CsTlRe2O8 (cesium thallium rhenium oxide) (space group No. 164) was studied in r2SCAN+rVV10, where its mean Bader basin volume (Cs) equals 34.6 Å³, its mean Bader basin volume (Tl) equals 31.0 Å³, its mean Bader basin volume (Re) equals 12.4 Å³ and its mean Bader basin volume (O) equals 19.6 Å³. Within r2SCAN+rVV10, KDyMnSe3 (space group Cmcm) is found to have a mean Bader basin volume (K) of 21.7 Å³, a mean Bader basin volume (Dy) of 16.3 Å³, a mean Bader basin volume (Mn) of 14.0 Å³ and a mean Bader basin volume (Se) of 37.0 Å³. C16H7CuN9 (space group No. 2) was studied in r2SCAN+rVV10, where its mean Bader basin volume (Cu) equals 10.9 Å³, its mean Bader basin volume (C) equals 9.8 Å³, its mean Bader basin volume (N) equals 18.0 Å³ and its mean Bader basin volume (H) equals 5.6 Å³. the Ba-La-Mg compound BaLa4Mg5 (space group No. 123) was studied in r²SCAN, where its mean Bader basin volume (Ba) equals 35.2 Å³, its mean Bader basin volume (La) equals 33.4 Å³ and its mean Bader basin volume (Mg) equals 33.0 Å³. Within r²SCAN, the Zn-In-Ga compound ZnInGa6 (space group No. 25) is found to have a mean Bader basin volume (Zn) of 17.7 Å³, a mean Bader basin volume (In) of 25.0 Å³ and a mean Bader basin volume (Ga) of 20.6 Å³. K3O7P2Rb (space group No. 20) was studied in r²SCAN, where its mean Bader basin volume (Rb) equals 25.2 Å³, its mean Bader basin volume (K) equals 19.9 Å³, its mean Bader basin volume (P) equals 3.0 Å³ and its mean Bader basin volume (O) equals 17.9 Å³. Ba2CaH6 (barium calcium hydride) (space group No. 164) was studied in r²SCAN, where its mean Bader basin volume (Ba) equals 26.9 Å³, its mean Bader basin volume (Ca) equals 14.0 Å³ and its mean Bader basin volume (H) equals 12.9 Å³. Within r²SCAN, Nb4GaSnC2 (space group P-6m2) is found to have a mean Bader basin volume (Nb) of 13.8 Å³, a mean Bader basin volume (Ga) of 19.8 Å³, a mean Bader basin volume (Sn) of 23.4 Å³ and a mean Bader basin volume (C) of 11.4 Å³. Within r²SCAN, MgPd6Te (magnesium palladium telluride) (space group No. 123) is found to have a mean Bader basin volume (Mg) of 5.5 Å³, a mean Bader basin volume (Pd) of 17.1 Å³ and a mean Bader basin volume (Te) of 18.3 Å³. Within r²SCAN, CaPtAl2Si (space group I4mm) is found to have a mean Bader basin volume (Ca) of 13.3 Å³, a mean Bader basin volume (Pt) of 34.9 Å³, a mean Bader basin volume (Al) of 7.8 Å³ and a mean Bader basin volume (Si) of 28.6 Å³. Within r²SCAN, Mn2RhPd (space group Cmmm) is found to have a mean Bader basin volume (Mn) of 11.1 Å³, a mean Bader basin volume (Rh) of 17.8 Å³ and a mean Bader basin volume (Pd) of 17.2 Å³. Sn2BiSb2 (tin bismuth antimonide) (space group No. 166) was studied in r2SCAN+rVV10, where its mean Bader basin volume (Sn) equals 27.4 Å³, its mean Bader basin volume (Bi) equals 30.2 Å³ and its mean Bader basin volume (Sb) equals 31.7 Å³. Within r²SCAN, the Ba-Eu-Cd compound BaEuCd4 (space group No. 191) is found to have a mean Bader basin volume (Ba) of 32.1 Å³, a mean Bader basin volume (Eu) of 21.9 Å³ and a mean Bader basin volume (Cd) of 31.7 Å³. LaRhCu (space group P-6m2) was studied in r²SCAN, where its mean Bader basin volume (La) equals 21.6 Å³, its mean Bader basin volume (Rh) equals 23.9 Å³ and its mean Bader basin volume (Cu) equals 17.3 Å³. Within r²SCAN, ordered Zr0.25Ti0.75V2 (space group No. 8) is found to have a mean Bader basin volume (Zr) of 16.0 Å³, a mean Bader basin volume (Ti) of 12.3 Å³ and a mean Bader basin volume (V) of 16.7 Å³. Within r²SCAN, the Co-Rh-Pt compound CoRh14Pt (space group No. 38) is found to have a mean Bader basin volume (Co) of 10.2 Å³, a mean Bader basin volume (Rh) of 13.8 Å³ and a mean Bader basin volume (Pt) of 16.0 Å³.